Computed values

crystal	system	theory	remark	result
one Rh atom on free-standing monolayer 1T-TiS2 with one S vacancy in the upper face	-	r²SCAN+rVV10	not checked against measurements; a trap on the path costs more to leave	barrier to pass through the sheet from where it lands (from above) 0.77 eV; barrier to pass through the sheet from where it lands (from below) 1.39 eV
ferroelectric orthorhombic HfO2	F-for-O substitution, O site in a shell of 3 Hf, mean radius 2.10 Å, charge states +1 and 0 with net moments of 0 μB and 1 μB respectively	DD-r²SCAN	one charge is never the lowest (negative U); such values missed their lab check	vertical photoionization energy (electron release from charge 0) 2.13 eV; vertical emission energy if radiative (hole capture at charge 0) 4.74 eV
an isolated pair of neutral Ti and Ir atoms	lowest electronic state found, classical scattering by the repulsive part of the potential, by centre-of-mass energy	scalar-relativistic r²SCAN	not checked against measurements	momentum-transfer cross section (at 100 eV) 3.96 Å²; momentum-transfer cross section (at 300 eV) 2.63 Å²; momentum-transfer cross section (at 1000 eV) 1.53 Å²; momentum-transfer cross section (at 3000 eV) 0.824 Å²
gaseous W(NtBu)	name: (tert-butylimido)tungsten	ωB97M-V without VV10//ωB97X-D3(BJ)	not checked against measurements	mean static electronic polarizability 20.0 Å³
AlAs	Ba-for-Al substitution	DFT-r2SCAN	-	distance from the Ba atom to its nearest neighbour, As (charge +1) 2.94 Å; displacement of the Ba atom from the lattice site (charge +1) 1.11 Å; distance from the Ba atom to its nearest neighbour, As (charge 0) 2.90 Å; displacement of the Ba atom from the lattice site (charge 0) 0.97 Å; distance from the Ba atom to its nearest neighbour, As (charge -1) 2.93 Å; displacement of the Ba atom from the lattice site (charge -1) 0.81 Å
ZnTe	Ti-for-Zn substitution	DFT-HSE06	this method missed its lab check on levels	zero phonon line (electron capture at charge +1) 1.68 eV; relaxation energy (electron capture at charge +1) 0.21 eV; mean phonon energy (electron capture at charge +1) 20 meV; lower bound on the Huang Rhys factor (electron capture at charge +1) 10.4; classical barrier to nonradiative capture (electron capture at charge +1) 2.54 eV; emission peak if radiative (electron capture at charge +1) 1.47 eV
a-InGaZnO (In:Ga:Zn = 1:3:2)	O atom (bonded to 2 In, 1 Ga and 1 Zn; 3.69 Å from the defect) at interstitial H (charge -1; as a hydroxyl; nearest metals Zn at 2.6 Å, Ga at 2.6 Å, Ga at 2.7 Å, In at 3.3 Å and In at 3.3 Å)	DFT-r2SCAN	not checked against measurements; a learned potential made the glass; metals trap two of the electrons, and in HSE06 such forms are almost never as stable as charge +1; without the cell's charged background, about 0.2 eV higher per unit of positive charge; with the core hole its sign may differ	initial-state O 1s binding-energy shift (relative to its element's mean in the defect-free film) -0.07 eV; initial-state O 1s binding-energy shift (relative to the same atom without the defect) -0.29 eV
the gas-phase dissociation TaF2Cl3 → TaFCl3 + F	-	ωB97M-V//ωB97X-D3(BJ)	not checked against measurements	bond dissociation energy at 0 K 5.51 eV